First-principles data

Within PBE0-D3(BJ), the gas-phase reaction AuMe(C2Me2) → AuMe + butyne (C2Me2: 2-butyne, butyne: 2-butyne) (remark: this method missed its lab check) is found to have a BDE at 298 K of 120.4 kJ mol⁻¹ and a ΔS(298 K, 1 bar) for the reaction of 134 J/(mol K).
Within HSE06, K on the W site in 2H-tungsten disulfide (space group P6_3/mmc) (chemical potentials referenced to the elemental phases) (remark: not converged with the cell's size; a hybrid suits this metal reservoir poorly; not checked against measurements) is found to have a ΔH_f (E_F = E_VBM + E_g/2) of 7.33 eV, a defect charge state q (E_F at midgap) of -1 e, a defect formation energy of the 0 charge state for E_F at the valence band edge of 7.84 eV and a defect formation energy of the -1 charge state for E_F at the valence band edge of 8.12 eV.
An O atom (bonded to 1 In and 3 Zn; 3.60 Å from the defect) at an O vacancy holding one H (charge -1; as H on metal; the missing O was bonded to 1 In and 2 Ga; nearest metals Ga at 1.7 Å, Ga at 1.8 Å, In at 2.5 Å, Ga at 3.4 Å and Zn at 3.4 Å) in melt-quenched amorphous InGaZnO4 (quench rate 270 K/ps) was studied in r2SCAN (remark: such values missed their lab check; a learned potential made the glass; metals trap two of the electrons, and in HSE06 such forms are almost never as stable as charge +1; includes a lasting rearrangement of the glass; the sign means little, as η is near 1), where its nuclear quadrupole coupling constant C_Q of ¹⁷O equals -1.32 MHz and its electric field gradient asymmetry parameter equals 0.92.
Within PBEsol + transition-state theory with r2SCAN vibrations, zirconium trialuminide (space group Pm-3m) (ideal stoichiometry) (remark: the same calculation in r2SCAN missed its lab check on diffusion in compounds; a lower path may exist) is found to have a -d ln D/d(1/k_BT) at 300 °C, D being the net-transport (not tracer) diffusivity of Al of 1.64 eV, a log10 of the mass-transport (non-tracer) diffusion coefficient of Al in cm²/s at 100 °C of -24.5, a log10 of the mass-transport (non-tracer) diffusion coefficient of Al in cm²/s at 300 °C of -16.7 and a log10 of the mass-transport (non-tracer) diffusion coefficient of Al in cm²/s at 400 °C of -14.6.
Within ωB97M-V//ωB97X-D3(BJ), the gas-phase dissociation Sn(CH2Ph)Cl3⁻ → Sn(CH2Ph)Cl2 + Cl⁻ (remark: not checked against measurements) is found to have a fragmentation energy at 0 K of 2.01 eV.
the gas-phase ligand exchange Nb((CH3)3CN)(N(CH3)2)3 + AlCl3 → Nb((CH3)3CN)(N(CH3)2)2Cl + Al(N(CH3)2)Cl2 was studied in collision theory for hard spheres 5 Å across (remark: not checked against measurements; no saddle was found, and the real rate may be far lower; the pair may be trapped as a complex), where its log10 of an upper bound on the high-pressure-limit rate coefficient in cm³ molecule⁻¹ s⁻¹ at 100 °C equals -9.6, its log10 of an upper bound on the high-pressure-limit rate coefficient in cm³ molecule⁻¹ s⁻¹ at 200 °C equals -9.6, its log10 of an upper bound on the high-pressure-limit rate coefficient in cm³ molecule⁻¹ s⁻¹ at 300 °C equals -9.5 and its log10 of an upper bound on the high-pressure-limit rate coefficient in cm³ molecule⁻¹ s⁻¹ at 400 °C equals -9.5.
Within ωB97M-V without VV10//ωB97X-D3(BJ), gaseous BBr2I (name: dibromoiodoborane) (remark: not checked against measurements) is found to have a rotationally averaged electronic polarisability in the static limit of 13.6 Å³.
Within r2SCAN, Y on the Al site in ordered Sc0.125Al0.875N (space group Cm) (ordered alloy, Wyckoff position 2a, coordinated by 4 N at an average distance of 1.91 Å) (remark: this charge state isn't settled) is found to have a nearest-neighbor Y-N distance (charge state +1) of 2.16 angstrom and an yttrium displacement from the lattice site in the +1 charge state of 0.14 angstrom.
an antiparallel bilayer of PtSe2 midway between AbC AcB and AbC BaC stacking (at +2% biaxial strain, sites lettered from the bottom, anions in capitals) was studied in HSE06-D3(BJ) on r2SCAN+rVV10 geometries (remark: not checked against measurements; sensitive to the layer spacing, which this method didn't relax), where its E_tot − E_tot(AbC AcB stacking) equals 47.38 meV per unit cell.
the gas-phase reaction HfCp2Cl2 → HfCpCl2 + Cp was studied in a collision-limit estimate on PBE0-D3(BJ) with Lindemann falloff (remark: not checked against measurements), where its log k upper limit (base 10, k in s⁻¹) at 300 °C and 100 Pa N2 equals -13.0.
CCCHCCF2 adsorbed on Al-terminated θ-CuAl2(001) was studied in rev-vdW-DF2, where its net Bader charge of the adsorbate equals -4.17 e, its adsorption-induced work function shift Δφ for a surface area of 1.46 nm² per adsorbate equals 0.49 eV and its maximum harmonic vibrational wavenumber of the adsorbate equals 2993 1/cm.
Within rev-vdW-DF2, surface-bound atomic boron on tantalum (110) (B at 1.6 at./nm², strongest binding site) is found to have a maximum host-atom displacement of 0.32 angstrom and a host-lattice distortion energy E_dist of 0.55 eV.
The reaction O-H* + APTES → O-Si(OEt)2(C3H8N)* + EtOH (APTES = (3-aminopropyl)triethoxysilane) on methylated a-SiO2 (SiOCH model) with 2.8 Si-CH3 and 1.4 OH per nm² (lateral cell area: 1.45 nm²) was studied in r2SCAN+rVV10 (remark: one patch of a glass that a learned potential made; the slab may have a lower form), where its d_TS(H–O) of the bond formed in the reaction equals 1.06 angstrom, its d_TS(Si–O) of the bond formed in the reaction equals 2.30 angstrom, its d_TS(O–H) of the bond cleaved in the reaction equals 1.39 angstrom, its d_TS(Si–O) of the bond cleaved in the reaction equals 1.92 angstrom, its lower bound on the magnitude of the imaginary vibrational frequency at the transition state equals 130 1/cm and its ZPE correction to the transition-state energy, relative to the separated reactants equals 0.08 eV.
Interstitial As in Si2CN4 (space group Aea2) (with the pure elements as reservoirs) was studied in HSE06 (remark: a lower state may be missing; not checked against measurements), where its ΔH_f (E_F = E_VBM + E_g/2) equals 3.91 eV, its defect charge state q (E_F at midgap) equals 0.00 e, its defect formation energy of the +3 charge state for E_F at the valence band edge equals -0.51 eV, its defect formation energy of the +2 charge state for E_F at the valence band edge equals 0.24 eV, its defect formation energy of the +1 charge state for E_F at the valence band edge equals 1.56 eV and its defect formation energy of the 0 charge state for E_F at the valence band edge equals 3.91 eV.
In2CuCa (space group Cmcm) (r²SCAN geometry, a < c < b setting) was studied in HSE06 + Boltzmann transport with a constant mean free path (remark: not checked against measurements), where its [ρ(B) − ρ(0)]/ρ(0) (orbital, B ⊥ J, mean of three axes, Bλ = 100 T nm) equals 1.6 %, its [ρ(B) − ρ(0)]/ρ(0) (orbital, B ⊥ J, mean of three axes, Bλ = 1000 T nm) equals 34 %, its orbital Δρ_∥/ρ_0 averaged over three axes at Bℓ = 100 T·nm equals 0.62 % and its orbital Δρ_∥/ρ_0 averaged over three axes at Bℓ = 1000 T·nm equals 13 %.
Within transition-state theory on rev-vdW-DF2//r2SCAN+rVV10, bis(ethylcyclopentadienyl)ruthenium adsorbed on a full inhibitor layer of pivalic acid (bound by tBuCOOH + NH2* → C5H9O2* + NH3; 3.4 per nm²), less one molecule per cell, on amorphous Si3N4 with 4.3 NH2 and 4.3 NH per nm² (1.16 nm² cell, gas at 10 Pa) (remark: not checked against measurements; one patch of a glass that a learned potential made; the slab has a lower form; with estimated vibrations) is found to have a log₁₀ of the equilibrium fractional surface coverage of the undissociated molecule at 250 °C, reactions excluded of -8.1.
an isolated pair of neutral P and Fe atoms (lowest electronic state found, relative to the separate atoms) was studied in scalar-relativistic MP2 (remark: not checked against measurements; less sure, as one determinant describes the pair poorly), where its interaction energy at a separation of 2 Å equals -1.015 eV.
Within optB88-vdW//r2SCAN+rVV10, BCl3 adsorbed on a-Al2O3 (7.2 OH/nm²) (lateral cell area: 1.11 nm²) (remark: not checked against measurements; includes a surface proton's move; one patch of a glass that a learned potential made; the slab has a lower form) is found to have an energy of molecular adsorption, with negative values meaning bound of -1.72 eV.
Within rev-vdW-DF2, a lone Mo adatom on Cl/Si(111) with every first-layer Si atom bearing one Cl (remark: the same calculation in r2SCAN+rVV10 missed its lab check on barriers; it has partly or wholly broken a bond of the surface; assumes that the spin changes freely along the path) is found to have an activation energy for adatom hopping along the easiest direction of 1.074 eV.
RhCl(CO)2 on the (111) surface of rhodium precovered with 9.9 silicon atoms per nm² (simulation cell of 1.01 nm² in the surface plane) was studied in rev-vdW-DF2 (remark: a pose with a barely broken bond is lower; an adsorbed state may be short-lived; it may split as it lands), where its nearest surface Si distance from adsorbate Rh equals 2.33 angstrom, its shortest Rh_ads–Rh_surf distance equals 2.89 angstrom, its nearest surface Si distance from adsorbate C equals 1.91 angstrom, its nearest surface Rh distance from adsorbate C equals 2.08 angstrom, its nearest surface Si distance from adsorbate O equals 1.70 angstrom and its nearest surface Si distance from adsorbate Cl equals 2.14 angstrom.
Within PBE0-D3(BJ)//ωB97X-D3(BJ), the gas-phase dissociative electron attachment e⁻ + C6H5Cl → Ph + Cl⁻ (parent molecule: chlorobenzene) (remark: not checked against measurements) is found to have an E_th (thermochemical, 0 K) of 0.62 eV.
The reaction Si-F + H2 → Si-H + HF of one molecule with one Si-F bond in 7 at.% F-doped silica glass (SiOF) modeled as Si36F8O68 (lowest of all such bonds tested) was studied in r2SCAN on r2SCAN+rVV10 geometries (remark: the same calculation in r2SCAN+rVV10 missed its lab check on reaction energies; the glass is a bond-switching model), where its energy change on reaction (starting from the free gas and the empty glass, by-product lost to the gas phase, negative if energetically favoured) equals 1.38 eV.
face-centered cubic Cu(100) with a commensurate 1×1 adlayer of atomic hydrogen (one atom per cell) ((1×1) surface cell) was studied in PBEsol + Boltzmann transport (remark: the same calculation in r2SCAN missed its lab check; the layer's order was imposed; the layer has no moiré or disorder to scatter from), where its complement of the specularity parameter, 1 - p (0 for specular scattering) equals 0.023 and its (ρ − ρ_bulk)·d per surface of a thick film equals 0.26 μΩ cm nm.
Within r2SCAN on r2SCAN+rVV10 geometries, an unsupported 6-cation-layer HfO2 (101) slab cleaved from the tetragonal P42/nmc phase (indexed on a 3.6 × 3.6 × 5.2 Å cell, bare, doped with 1 Ce for Hf per 45 Å² cell, dopants in the middle layers) (remark: not checked against measurements) is found to have a solution energy (taking up fluorite CeO2 and giving off monoclinic HfO2) of 0.385 eV per Ce and a magnitude of the doping-induced change in the vacuum-level step of 0.01 eV.
Within r2SCAN, B on the Se site in cubic zinc selenide (remark: the spin is unsure) is found to have a no. of unpaired e⁻ (charge +1) of 0.0, a no. of unpaired e⁻ (charge 0) of 1, a no. of unpaired e⁻ (charge -2) of 1, a μ_B in the PAW sphere at defect charge state q = 0 of 0.25 μ_B and a μ_B in the PAW sphere at defect charge state q = -2 of 0.24 μ_B.
dissociative electron capture by gaseous GeCl2(NH2) to give GeCl(NH2) + Cl⁻ was studied in CCSD(T)//ωB97X-D3(BJ) (remark: not checked against measurements), where its E_th (thermochemical, 0 K) equals -1.66 eV.
Within harmonic transition-state theory on r2SCAN+rVV10//rev-vdW-DF2, the reaction CHCHC* → C2H2* + C* on Mo/N-terminated β-Mo2N(001) (remark: the same calculation in rev-vdW-DF2 missed its lab check on barriers; the surface itself rearranges) is found to have a base-10 logarithm of the forward reaction rate constant in s⁻¹ at 200 °C of 7.6, a base-10 logarithm of the forward reaction rate constant in s⁻¹ at 300 °C of 8.5, a base-10 logarithm of the forward reaction rate constant in s⁻¹ at 400 °C of 9.1 and a log10 of the backward rate constant in site⁻¹ s⁻¹ at 300 °C and unit coverages of -1.6.
Within r2SCAN+rVV10, antipolar orthorhombic (Pbca) HfO2 doped with 6.25 cat.% Ca, charge-compensated by oxygen vacancies on 3.12% of the O sites (σ = 0, single SQS configuration, Hf30Ca2O62) (remark: not checked against measurements) is found to have an E − E_Pca2_1 of -20.6 meV per formula unit.
an isolated neutral B–Zn atom pair (state: lowest found, energy reference: free atoms) was studied in scalar-relativistic ωB97M-V (remark: not checked against measurements), where its interaction energy at a separation of 0.1 Å equals 10547.6 eV, its interaction energy at a separation of 0.125 Å equals 7329.9 eV, its interaction energy at a separation of 0.15 Å equals 5314.9 eV, its interaction energy at a separation of 0.2 Å equals 3019.4 eV, its interaction energy at a separation of 0.25 Å equals 1857.7 eV and its interaction energy at a separation of 0.3 Å equals 1223.9 eV.
The 14 non-hydroxyl O atoms (those within 4 Å of the defect) at interstitial H (charge -1; as a hydroxyl; nearest metals Ga at 2.3 Å, Ga at 2.4 Å, Ga at 2.5 Å, In at 2.5 Å and In at 2.8 Å) in In-Ga-Zn oxide (amorphous, 2:3:1 metal atomic ratio) was studied in r2SCAN (remark: not checked against measurements; a learned potential made the glass; it may ionize in a larger cell; metals trap two of the electrons, and in HSE06 such forms are almost never as stable as charge +1; without the cell's charged background, about 0.2 eV higher per unit of positive charge), where its mean initial-state ΔE_B(O 1s) relative to the same atoms with no defect equals -0.03 eV.
Within ωB97M-V//ωB97X-D3(BJ), the electron-impact fragmentation of Te(SiH3)2 gas into the anion Te(SiH3)⁻ and the cation SiH3⁺ (remark: not checked against measurements) is found to have an E_th (thermochemical, 0 K) of 8.33 eV.
Within r2SCAN, Ga on the Pb site in tetragonal lead titanate (space group P4mm) is found to have a net atomic charge of Ga from Bader analysis, defect charge state +1 of 1.92 e and a net atomic charge of Ga from Bader analysis, defect charge state -1 of 0.81 e.